Relaxed structures from a DFT study of interstitial O near the interface of amorphous HfO2 on monolayer WS2

They can include metastable forms and reference structures, such as a clean host or a free molecule. Learned potentials proposed many of the starting structures, and made any amorphous part.

A periodic cell (H8Hf46O97S32W16, charge +1, net moment 1 μB), relaxed in r2SCAN+rVV10:
199
Lattice="12.6808 0 0 0 10.9819 0 0 0 19.6542" pbc="T T T"
S 10.939 6.96 1.448
S 1.432 1.497 1.507
S 4.577 1.504 1.512
S 7.739 1.495 1.473
S 10.948 1.497 1.494
S 3.006 4.24 1.532
S 6.16 4.233 1.5
S 9.355 4.213 1.489
S 12.532 4.222 1.491
S 1.435 6.978 1.483
S 4.573 6.998 1.525
S 7.743 6.974 1.469
S 3.023 9.746 1.491
S 6.168 9.747 1.507
S 9.354 9.746 1.461
S 12.546 9.742 1.452
W 9.336 0.581 3.024
W 7.757 3.322 3.045
W 9.342 6.064 3.02
W 12.523 6.064 3.038
W 1.432 8.812 3.035
W 7.761 8.809 3.028
W 10.954 8.805 2.995
W 3.005 0.582 3.078
W 6.17 0.586 3.067
W 12.526 0.566 3.056
W 1.423 3.322 3.084
W 4.592 3.326 3.085
W 10.939 3.323 3.063
W 3.004 6.074 3.081
W 6.174 6.07 3.059
W 4.596 8.822 3.07
S 9.368 9.703 4.545
S 1.407 1.485 4.635
S 4.589 1.493 4.648
S 7.764 1.496 4.613
S 10.9 1.468 4.602
S 6.191 4.246 4.628
S 9.343 4.247 4.61
S 12.511 4.255 4.626
S 1.41 6.992 4.622
S 4.601 6.99 4.636
S 7.774 6.989 4.597
S 10.918 6.984 4.561
S 3.006 9.721 4.62
S 6.196 9.727 4.628
S 12.524 9.699 4.578
S 3.011 4.25 4.654
H 8.877 10.049 6.708
H 11.04 7.194 7.07
O 11.911 2.487 7.216
H 8.976 3.422 7.175
O 11.703 10.58 7.238
O 1.836 10.871 7.277
O 2.587 2.59 7.407
H 6.245 5.474 7.407
O 11.916 7.4 7.42
O 8.978 10.744 7.369
Hf 10.55 1.142 7.521
O 6.756 6.291 7.546
O 1.466 4.868 7.649
O 1.672 9.582 7.553
O 3.633 6.506 7.722
O 5.351 3.889 7.85
O 8.88 2.801 7.92
O 5.278 1.164 8.213
O 4.066 9.945 8.153
Hf 0.771 2.978 8.278
Hf 3.515 4.548 8.28
O 11.088 4.877 8.441
Hf 12.318 9.195 8.413
Hf 3.286 1.095 8.599
O 7.48 8.931 8.555
Hf 6.685 2.666 8.684
Hf 0.095 5.89 8.671
Hf 3.247 8.153 8.656
Hf 5.905 10.193 8.873
O 1.208 7.667 9.005
O 7.47 0.633 9.315
O 1.059 1.313 9.301
Hf 7.191 6.952 9.302
O 10.392 0.693 9.436
O 10.603 8.804 9.441
O 9.149 6.415 9.462
Hf 8.98 10.039 9.465
O 7.492 4.459 9.601
O 5.241 7.987 9.559
Hf 9.629 4.377 9.701
O 3.285 2.95 9.758
O 0.653 4.233 9.942
O 3.604 5.437 10.202
O 0.366 9.821 10.208
O 3.078 0.234 10.43
O 5.988 2.541 10.531
O 11.159 3.147 10.624
O 12.253 6.576 10.569
O 3.002 8.248 10.75
O 5.679 10.579 10.786
O 8.41 8.493 10.908
O 8.563 2.65 10.993
Hf 10.194 7.314 11.035
O 6.448 6.185 11.138
Hf 1.103 0.567 11.167
Hf 0.842 8.12 11.214
Hf 10.293 1.537 11.347
Hf 4.55 6.893 11.296
Hf 7.074 1.035 11.446
O 10.279 5.31 11.428
O 8.847 10.897 11.366
Hf 2.996 3.888 11.547
Hf 6.842 4.141 11.613
Hf 12.24 4.637 11.721
Hf 3.955 10.15 11.913
O 1.746 2.264 12.146
O 1.519 5.256 12.082
O 11.998 0.715 12.224
O 11.603 8.341 12.162
O 4.908 4.195 12.353
O 1.898 10.109 12.413
O 5.168 8.554 12.471
Hf 8.233 9.257 12.819
O 9.282 7.348 13.031
O 1.473 7.799 13.042
O 4.437 0.569 13.128
O 6.854 2.385 13.059
O 8.204 4.636 13.07
O 3.735 6.496 13.151
O 7.047 10.811 13.169
O 9.775 1.661 13.318
O 12.263 3.513 13.425
O 12.142 6.1 13.643
O 9.909 9.8 13.597
O 2.834 3.916 13.757
Hf 1.803 6.01 14.023
Hf 11.048 7.902 14.127
Hf 11.15 0.33 14.18
Hf 1.316 2.542 14.193
O 6.013 5.918 14.218
Hf 8.519 2.97 14.338
Hf 5.011 7.707 14.333
Hf 8.041 6.244 14.437
O 7.167 8.275 14.412
Hf 1.572 9.389 14.399
Hf 5.87 0.837 14.484
Hf 4.664 4.41 14.527
O 12.225 9.55 14.603
O 1.694 0.483 14.67
O 3.541 9.071 14.817
O 4.795 2.443 15.203
Hf 11.548 4.73 15.19
O 9.97 6.107 15.177
O 0.934 4.513 15.343
O 12.428 1.706 15.396
O 1.364 7.489 15.391
O 10.166 3.22 15.506
O 7.765 4.481 15.541
O 3.437 5.782 15.503
O 7.505 1.727 15.568
O 5.691 10.258 15.701
O 10.162 0.501 15.856
O 9.915 8.653 15.911
O 2.247 2.532 16.15
O 11.974 6.539 16.382
O 5.218 7.762 16.362
O 7.829 6.885 16.504
Hf 7.058 8.842 16.629
Hf 1.258 0.667 16.743
O 5.273 4.461 16.651
O 1.631 9.62 16.653
Hf 3.877 9.459 16.855
Hf 11.203 2.048 17.087
Hf 10.162 7.059 17.144
Hf 4.215 2.393 17.156
O 11.813 4.061 17.185
O 8.061 10.472 17.189
O 3.324 0.475 17.332
Hf 1.211 3.936 17.324
Hf 0.815 7.687 17.267
O 12.054 0.071 17.448
Hf 7.187 5.029 17.372
Hf 10.24 10.134 17.401
Hf 7.73 1.503 17.546
Hf 3.787 5.943 17.48
O 3.051 7.868 17.821
O 1.605 5.88 17.866
O 5.79 1.519 17.974
O 0.52 2.168 18.044
O 11.595 8.403 17.971
O 3.229 3.951 18.084
O 9.729 1.217 18.239
O 7.827 3.39 18.164
O 5.627 9.365 18.169
O 9.15 5.619 18.262
O 8.936 8.458 18.283
O 5.657 6.074 18.534
H 5.819 10.22 18.583
H 9.524 4.833 18.679
H 5.81 6.882 19.041
H 8.803 8.252 19.214

A periodic cell (H8Hf46O97S32W16), relaxed in r2SCAN+rVV10:
199
Lattice="12.6808 0 0 0 10.9819 0 0 0 19.6542" pbc="T T T"
S 1.385 1.457 1.518
S 4.532 1.464 1.514
S 7.697 1.458 1.477
S 10.907 1.459 1.504
S 2.958 4.198 1.534
S 6.115 4.196 1.5
S 9.312 4.177 1.492
S 12.49 4.183 1.498
S 1.39 6.941 1.485
S 7.702 6.936 1.469
S 10.897 6.924 1.451
S 4.527 6.96 1.524
S 2.976 9.708 1.49
S 6.12 9.708 1.508
S 9.311 9.712 1.469
S 12.5 9.706 1.459
W 9.292 0.545 3.031
W 7.713 3.286 3.048
W 9.299 6.028 3.023
W 12.479 6.028 3.041
W 1.388 8.774 3.039
W 7.714 8.771 3.027
W 10.91 8.765 3
W 2.96 0.54 3.082
W 6.126 0.547 3.069
W 12.481 0.525 3.067
W 1.378 3.282 3.094
W 4.546 3.287 3.086
W 10.896 3.287 3.069
W 2.959 6.036 3.08
W 6.129 6.033 3.058
W 4.545 8.787 3.072
S 9.32 9.663 4.546
S 10.857 1.433 4.609
S 4.546 1.454 4.65
S 7.718 1.459 4.617
S 6.145 4.21 4.629
S 9.298 4.213 4.613
S 12.468 4.221 4.631
S 10.877 6.947 4.572
S 1.368 6.955 4.625
S 4.556 6.954 4.636
S 7.728 6.952 4.597
S 2.953 9.682 4.627
S 6.151 9.687 4.626
S 12.48 9.654 4.585
S 1.367 1.439 4.651
S 2.969 4.214 4.655
H 8.898 10.013 6.707
O 11.903 2.524 7.184
H 8.994 3.432 7.176
O 11.827 10.668 7.226
H 11.012 7.305 7.281
H 6.241 5.473 7.417
O 11.959 7.417 7.434
O 1.721 9.176 7.431
O 4.478 9.614 7.387
O 9.067 10.702 7.358
Hf 10.584 1.134 7.516
O 2.606 2.677 7.454
O 6.772 6.281 7.532
O 1.43 4.898 7.659
O 3.648 6.502 7.657
O 8.873 2.793 7.901
O 5.328 3.901 7.887
O 5.314 1.174 8.162
Hf 0.741 3.013 8.268
Hf 3.505 4.645 8.291
Hf 12.643 9.246 8.255
O 11.075 4.843 8.464
Hf 3.104 8.182 8.506
O 7.548 8.924 8.533
O 3.815 10.194 8.601
Hf 6.707 2.67 8.658
Hf 0.057 5.898 8.707
Hf 3.381 1.381 8.782
Hf 5.948 10.182 8.832
O 1.162 1.321 9.23
O 1.262 7.488 9.221
O 7.491 0.607 9.289
Hf 7.192 6.969 9.287
O 10.425 0.704 9.431
Hf 9.08 9.987 9.448
O 9.151 6.406 9.465
O 5.306 8.058 9.533
O 10.679 8.783 9.453
O 7.492 4.454 9.595
Hf 9.614 4.368 9.731
O 3.384 3.07 9.848
O 0.671 4.22 9.96
O 3.576 5.52 10.221
O 0.458 9.847 10.158
O 6.013 2.529 10.508
O 3.114 0.452 10.573
O 11.181 3.138 10.632
O 12.209 6.546 10.627
O 3.036 8.393 10.714
O 5.667 10.618 10.77
O 8.418 8.491 10.904
O 8.586 2.654 10.975
Hf 10.216 7.325 11.006
Hf 1.11 0.602 11.148
O 6.411 6.18 11.11
Hf 4.546 7.026 11.212
Hf 0.84 8.145 11.209
Hf 10.302 1.529 11.339
Hf 7.099 1.016 11.406
O 10.256 5.295 11.447
O 8.877 10.887 11.35
Hf 2.986 3.995 11.612
Hf 6.823 4.142 11.602
Hf 12.223 4.638 11.724
Hf 3.952 10.184 11.899
O 1.712 2.346 12.141
O 1.48 5.306 12.108
O 12.012 0.736 12.232
O 11.616 8.37 12.169
O 4.919 4.135 12.392
O 1.875 10.158 12.411
O 5.176 8.585 12.49
Hf 8.242 9.261 12.804
O 6.88 2.368 13.04
O 9.292 7.364 13.034
O 1.522 7.837 13.037
O 8.184 4.648 13.065
O 3.75 6.478 13.086
O 7.045 10.808 13.143
O 4.401 0.544 13.203
O 9.782 1.678 13.314
O 12.245 3.551 13.46
O 9.906 9.825 13.602
O 12.153 6.146 13.686
O 2.82 3.964 13.783
Hf 1.799 6.056 14.028
Hf 11.05 7.932 14.113
Hf 11.151 0.351 14.18
Hf 1.304 2.574 14.191
O 6.025 5.925 14.22
Hf 8.525 2.986 14.325
Hf 4.986 7.688 14.312
Hf 8.05 6.262 14.431
O 7.17 8.284 14.406
Hf 1.575 9.427 14.391
Hf 5.883 0.852 14.459
Hf 4.673 4.43 14.52
O 12.229 9.581 14.603
O 1.698 0.514 14.673
O 3.533 9.066 14.826
O 4.817 2.47 15.2
Hf 11.551 4.758 15.213
O 9.98 6.138 15.189
O 12.432 1.725 15.401
O 0.941 4.547 15.361
O 1.323 7.525 15.393
O 10.168 3.24 15.512
O 7.784 4.5 15.542
O 3.468 5.868 15.475
O 7.517 1.749 15.566
O 5.701 10.287 15.702
O 10.166 0.522 15.861
O 9.929 8.679 15.917
O 2.255 2.558 16.148
O 5.226 7.782 16.352
O 11.981 6.52 16.459
O 7.837 6.908 16.505
O 5.279 4.497 16.641
Hf 7.058 8.864 16.601
Hf 1.266 0.691 16.743
O 1.638 9.648 16.657
Hf 3.887 9.483 16.843
Hf 11.209 2.065 17.09
Hf 4.226 2.413 17.145
O 11.822 4.061 17.201
Hf 10.167 7.083 17.152
O 8.064 10.487 17.196
O 3.335 0.499 17.326
Hf 1.224 3.957 17.33
Hf 0.82 7.711 17.276
Hf 7.194 5.051 17.366
Hf 10.246 10.154 17.402
O 12.059 0.098 17.456
Hf 7.736 1.521 17.538
Hf 3.803 5.98 17.466
O 3.06 7.898 17.82
O 1.633 5.904 17.866
O 5.797 1.542 17.974
O 11.605 8.441 17.974
O 0.543 2.185 18.053
O 3.248 3.978 18.071
O 9.73 1.242 18.243
O 7.822 3.41 18.166
O 5.635 9.378 18.161
O 9.157 5.634 18.264
O 8.955 8.477 18.295
O 5.667 6.105 18.532
H 5.833 10.233 18.571
H 9.53 4.842 18.669
H 5.825 6.928 19.012
H 8.824 8.286 19.229

A periodic cell (H8Hf46O97S32W16), relaxed in r2SCAN+rVV10:
199
Lattice="12.6808 0 0 0 10.9819 0 0 0 19.6542" pbc="T T T"
S 1.361 1.433 1.503
S 4.507 1.44 1.514
S 7.672 1.436 1.48
S 10.873 1.439 1.501
S 2.937 4.177 1.53
S 6.091 4.175 1.499
S 9.284 4.161 1.491
S 12.462 4.167 1.488
S 1.368 6.924 1.487
S 4.502 6.94 1.527
S 7.677 6.92 1.476
S 10.867 6.909 1.454
S 2.951 9.685 1.501
S 6.093 9.682 1.518
S 9.279 9.689 1.48
S 12.472 9.678 1.459
W 9.264 0.525 3.039
W 7.688 3.265 3.048
W 9.274 6.008 3.029
W 12.455 6.011 3.036
W 7.686 8.75 3.041
W 10.882 8.746 3.008
W 1.359 8.753 3.046
W 2.931 0.522 3.083
W 6.1 0.525 3.072
W 12.454 0.506 3.053
W 1.352 3.258 3.08
W 4.523 3.264 3.084
W 10.87 3.269 3.063
W 2.936 6.011 3.082
W 6.104 6.011 3.059
W 4.521 8.763 3.083
S 1.327 1.42 4.631
S 4.519 1.433 4.65
S 7.69 1.44 4.621
S 10.839 1.415 4.609
S 6.12 4.187 4.627
S 9.275 4.19 4.612
S 12.448 4.205 4.615
S 1.345 6.929 4.623
S 4.531 6.926 4.64
S 7.701 6.927 4.606
S 10.854 6.925 4.576
S 9.292 9.645 4.557
S 12.45 9.645 4.588
S 2.926 9.665 4.639
S 6.122 9.669 4.638
S 2.941 4.18 4.654
H 8.999 10.089 6.695
O 12.078 2.654 6.993
H 11.268 7.418 7.032
H 8.866 3.395 7.114
O 2.462 1.99 7.226
O 11.927 10.702 7.306
H 6.289 5.397 7.439
O 12.161 7.524 7.384
O 9.129 10.756 7.379
Hf 10.673 1.157 7.534
O 1.573 4.745 7.642
O 6.683 6.279 7.561
O 3.616 6.62 7.618
O 5.314 3.863 7.801
O 4.298 9.759 7.834
O 8.834 2.8 7.883
O 1.898 9.742 7.984
Hf 3.084 0.488 8.33
O 5.153 1.073 8.274
Hf 3.592 4.74 8.265
O 11.674 2.679 8.443
Hf 1.088 2.848 8.427
O 10.989 5.11 8.353
Hf 12.647 9.286 8.444
O 7.529 8.949 8.493
Hf 0.111 5.835 8.616
Hf 6.58 2.571 8.674
Hf 3.252 8.197 8.674
Hf 5.956 10.19 8.877
O 1.295 7.507 9.109
O 7.473 0.653 9.272
O 1.091 1.067 9.313
Hf 7.175 7.016 9.277
O 10.684 8.825 9.422
Hf 9.061 10.027 9.443
O 10.385 0.667 9.462
O 9.08 6.422 9.45
O 2.93 3.186 9.563
O 7.478 4.391 9.583
Hf 9.617 4.399 9.606
O 5.267 8.051 9.608
O 0.61 4.277 9.982
O 3.676 5.543 10.149
O 3.176 0.138 10.344
O 0.428 9.69 10.392
O 5.925 2.532 10.541
O 12.178 6.548 10.491
O 11.088 3.204 10.702
O 3.048 8.259 10.821
O 5.782 10.54 10.815
O 8.414 8.515 10.878
O 8.528 2.617 11.031
Hf 10.192 7.348 10.962
O 6.491 6.206 11.116
Hf 1.166 0.502 11.223
Hf 0.872 7.926 11.226
Hf 10.285 1.538 11.334
Hf 4.605 6.921 11.349
Hf 2.886 4.002 11.45
O 10.226 5.344 11.39
O 8.836 10.897 11.355
Hf 7.076 1.056 11.459
Hf 6.835 4.15 11.569
Hf 12.172 4.689 11.697
Hf 4.029 10.146 11.885
O 1.512 5.46 12.006
O 1.782 2.295 12.106
O 12.032 0.743 12.222
O 11.617 8.265 12.162
O 4.848 4.296 12.269
O 5.251 8.569 12.51
O 2.06 10.223 12.523
Hf 8.24 9.287 12.791
O 9.265 7.385 13.02
O 4.525 0.598 13.081
O 6.825 2.439 13.067
O 8.189 4.668 13.055
O 1.488 7.88 13.088
O 3.746 6.557 13.2
O 7.124 10.874 13.225
O 9.791 1.678 13.323
O 12.307 3.572 13.413
O 9.937 9.821 13.559
O 2.775 4.019 13.692
O 12.172 6.137 13.667
Hf 1.79 6.069 14.036
Hf 11.044 7.939 14.09
Hf 11.167 0.355 14.167
Hf 1.327 2.588 14.172
O 6.019 5.95 14.218
Hf 8.527 3.008 14.302
Hf 8.054 6.275 14.418
Hf 5.037 7.754 14.372
O 7.187 8.312 14.436
Hf 1.601 9.447 14.426
Hf 5.881 0.881 14.482
Hf 4.634 4.466 14.459
O 12.242 9.581 14.593
O 1.716 0.539 14.699
O 3.558 9.093 14.87
O 4.777 2.506 15.153
Hf 11.56 4.772 15.203
O 9.993 6.163 15.164
O 12.442 1.753 15.382
O 0.94 4.562 15.358
O 1.376 7.526 15.426
O 10.181 3.262 15.487
O 7.811 4.519 15.536
O 3.428 5.795 15.516
O 7.516 1.785 15.562
O 5.705 10.285 15.702
O 10.178 0.534 15.846
O 9.909 8.707 15.913
O 2.265 2.595 16.139
O 11.984 6.553 16.434
O 5.246 7.784 16.402
O 7.851 6.918 16.503
O 5.292 4.495 16.63
Hf 7.091 8.882 16.623
O 1.643 9.67 16.683
Hf 1.281 0.721 16.75
Hf 3.901 9.508 16.882
Hf 11.217 2.087 17.069
Hf 4.235 2.467 17.123
Hf 10.164 7.104 17.135
O 11.823 4.088 17.192
O 8.075 10.523 17.201
O 3.345 0.531 17.327
Hf 1.227 3.986 17.326
Hf 0.824 7.727 17.287
O 12.067 0.123 17.448
Hf 7.199 5.062 17.353
Hf 10.253 10.178 17.391
Hf 7.744 1.554 17.53
Hf 3.809 5.987 17.479
O 3.07 7.911 17.84
O 5.799 1.57 17.945
O 1.624 5.923 17.891
O 0.547 2.215 18.046
O 11.593 8.459 17.97
O 3.252 3.998 18.086
O 9.741 1.276 18.227
O 7.83 3.434 18.177
O 5.657 9.424 18.177
O 9.171 5.653 18.259
O 8.932 8.495 18.28
O 5.677 6.093 18.546
H 5.853 10.292 18.561
H 9.548 4.859 18.655
H 5.84 6.916 19.023
H 8.797 8.302 19.213

A periodic cell (H8Hf46O97S32W16), relaxed in r2SCAN+rVV10:
199
Lattice="12.6808 0 0 0 10.9819 0 0 0 19.6542" pbc="T T T"
S 1.465 1.524 1.508
S 4.61 1.533 1.515
S 7.769 1.522 1.473
S 10.98 1.523 1.488
S 9.385 4.241 1.49
S 12.568 4.249 1.496
S 3.038 4.266 1.54
S 6.19 4.261 1.505
S 1.469 7.003 1.492
S 4.604 7.023 1.534
S 7.774 6.997 1.476
S 10.973 6.984 1.452
S 3.057 9.771 1.492
S 6.199 9.771 1.509
S 9.387 9.768 1.459
S 12.581 9.763 1.452
W 9.368 0.606 3.019
W 7.789 3.348 3.046
W 9.375 6.09 3.025
W 12.556 6.09 3.045
W 1.467 8.839 3.041
W 7.794 8.835 3.03
W 10.989 8.83 2.997
W 3.037 0.608 3.077
W 6.202 0.611 3.068
W 12.557 0.59 3.052
W 1.454 3.344 3.091
W 10.97 3.348 3.061
W 4.624 3.352 3.092
W 3.036 6.099 3.091
W 6.205 6.096 3.067
W 4.626 8.851 3.075
S 9.404 9.73 4.544
S 1.435 1.5 4.64
S 7.799 1.521 4.61
S 10.933 1.494 4.594
S 6.224 4.271 4.633
S 9.377 4.271 4.611
S 12.54 4.276 4.631
S 1.442 7.021 4.63
S 4.633 7.018 4.646
S 7.807 7.016 4.603
S 10.952 7.012 4.569
S 12.559 9.726 4.58
S 3.037 9.755 4.626
S 6.229 9.754 4.63
S 4.621 1.517 4.65
S 3.041 4.272 4.663
H 8.892 10.059 6.705
H 11.114 7.371 7.117
O 11.88 2.482 7.226
H 8.893 3.433 7.165
O 1.757 9.156 7.247
O 11.559 10.556 7.182
O 8.887 10.776 7.35
O 2.519 2.526 7.408
H 6.2 5.455 7.406
O 12.025 7.475 7.415
Hf 10.489 1.157 7.508
O 6.727 6.266 7.522
O 1.429 4.857 7.66
O 3.615 6.457 7.705
O 5.307 3.863 7.822
O 1.599 10.523 7.801
O 8.817 2.796 7.897
O 4.04 9.92 8.132
O 5.179 1.14 8.247
Hf 0.732 2.98 8.303
Hf 3.476 4.497 8.284
Hf 12.563 9.34 8.308
O 11.051 4.896 8.436
O 7.469 8.923 8.542
Hf 3.138 0.94 8.554
Hf 3.196 8.107 8.606
Hf 6.612 2.624 8.681
Hf 0.062 5.913 8.675
Hf 5.88 10.187 8.872
O 1.239 7.585 9.156
O 7.427 0.639 9.305
Hf 7.154 6.95 9.276
O 10.358 0.718 9.419
O 0.993 1.34 9.359
O 9.111 6.415 9.438
O 10.648 8.825 9.414
Hf 9.016 10.005 9.43
O 5.234 7.978 9.535
O 7.452 4.437 9.592
Hf 9.589 4.385 9.691
O 3.194 2.966 9.752
O 0.606 4.252 9.955
O 3.589 5.442 10.203
O 0.362 9.825 10.241
O 3.058 0.263 10.455
O 5.947 2.532 10.541
O 11.118 3.155 10.626
O 12.202 6.565 10.588
O 3.021 8.295 10.758
O 5.661 10.56 10.79
O 8.403 8.495 10.886
O 8.531 2.646 11.004
Hf 10.189 7.338 10.979
O 6.425 6.181 11.129
Hf 1.079 0.569 11.2
Hf 0.82 8.117 11.21
Hf 10.261 1.536 11.338
Hf 4.529 6.912 11.275
O 8.831 10.888 11.339
Hf 7.055 1.024 11.43
O 10.23 5.322 11.412
Hf 2.963 3.896 11.535
Hf 6.813 4.135 11.601
Hf 12.196 4.649 11.713
Hf 3.929 10.132 11.898
O 1.483 5.26 12.088
O 11.965 0.725 12.237
O 1.718 2.272 12.172
O 11.578 8.342 12.165
O 4.882 4.176 12.359
O 1.885 10.114 12.439
O 5.165 8.549 12.482
Hf 8.21 9.251 12.794
O 9.253 7.353 13.02
O 1.464 7.8 13.048
O 4.405 0.54 13.146
O 6.829 2.375 13.06
O 8.173 4.635 13.07
O 3.718 6.486 13.14
O 7.034 10.809 13.162
O 9.744 1.66 13.317
O 12.231 3.528 13.436
O 9.875 9.806 13.593
O 12.12 6.113 13.663
O 2.801 3.93 13.767
Hf 1.778 6.013 14.018
Hf 11.015 7.909 14.1
Hf 11.117 0.331 14.179
Hf 1.285 2.553 14.197
O 5.995 5.914 14.223
Hf 8.493 2.97 14.329
Hf 4.982 7.695 14.328
Hf 8.022 6.247 14.427
O 7.148 8.275 14.411
Hf 1.546 9.388 14.404
Hf 5.846 0.836 14.466
Hf 4.638 4.409 14.511
O 12.197 9.555 14.599
O 1.669 0.483 14.683
O 3.512 9.053 14.832
O 4.774 2.446 15.197
Hf 11.524 4.734 15.199
O 9.953 6.121 15.177
O 12.402 1.705 15.399
O 0.91 4.517 15.355
O 1.318 7.486 15.399
O 10.141 3.223 15.507
O 7.755 4.486 15.542
O 3.422 5.8 15.498
O 7.482 1.731 15.569
O 5.671 10.262 15.701
O 10.133 0.504 15.862
O 9.892 8.663 15.915
O 2.226 2.533 16.155
O 11.952 6.504 16.438
O 5.204 7.763 16.363
O 7.811 6.89 16.505
O 5.253 4.462 16.649
Hf 7.038 8.847 16.61
Hf 1.238 0.665 16.745
O 1.609 9.618 16.665
Hf 3.859 9.456 16.855
Hf 11.181 2.045 17.087
Hf 4.197 2.394 17.148
Hf 10.139 7.065 17.143
O 11.792 4.044 17.195
O 8.036 10.472 17.203
O 3.307 0.474 17.332
Hf 1.19 3.933 17.331
Hf 0.793 7.68 17.275
Hf 7.165 5.032 17.365
Hf 10.217 10.135 17.404
O 12.03 0.074 17.452
Hf 7.71 1.506 17.54
Hf 3.769 5.941 17.475
O 3.034 7.865 17.824
O 1.595 5.875 17.879
O 5.771 1.522 17.975
O 11.576 8.415 17.969
O 0.507 2.163 18.053
O 3.214 3.947 18.084
O 9.705 1.223 18.245
O 7.801 3.395 18.167
O 5.61 9.361 18.17
O 9.132 5.62 18.261
O 8.925 8.459 18.296
O 5.637 6.081 18.536
H 5.808 10.217 18.579
H 9.507 4.828 18.662
H 5.787 6.913 19.003
H 8.789 8.247 19.224
